First-principles data

Na<sub>4</sub>PtOS<sub>2</sub> (Pbam)
functional: r2SCAN meta-GGA
net magnetic moment: 0.0 μB/atom